bare Ge(100) slab with p(2×2) dimer buckling, surface Ge atom (bonded to 3 Ge, and to O of the adsorbate; 0.6 Å below the adsorbate-free surface's top heavy atom; one of 2 alike) beside intact adsorbed O3, areal coverage of 0.78 per square nanometer | PBEsol ΔSCF on r²SCAN+rVV10 geometries (remark: a 3p hole stands in for the 3d one; at best metastable, as a reacted form is lower) | Ge 3d5/2 BE (vs. E_vac of the adsorbate-free surface, one-point calibration to experiment): 34.00 eV | Ge 3d5/2 chemical shift referenced to the substrate's own Ge 3d5/2 line: 0.18 eV
clean Si0.5Ge0.5(100)-p(2×2) with buckled dimers, surface Ge atom (bonded to 3 Si, and to Al of the adsorbate; 0.3 Å below the adsorbate-free surface's top heavy atom) beside reacted AlMe2(OiPr) (split into C4H10AlO (on Ge and Si) and CH3 (on Si)), areal coverage of 0.82 per square nanometer | r²SCAN ΔSCF on r²SCAN+rVV10 geometries (remark: its lab check passed, but had no case like this; one random arrangement of the alloy; a 3p hole stands in for the 3d one; other products may be lower) | Ge 3d5/2 BE (vs. E_vac of the adsorbate-free surface, one-point calibration to experiment): 33.92 eV | Ge 3d5/2 chemical shift referenced to the substrate's own Ge 3d5/2 line: 0.00 eV | initial-state term of ΔEB(Ge 3d5/2) relative to the substrate line: -0.03 eV | screening component of the substrate-referenced germanium 3d5/2 binding-energy shift: 0.03 eV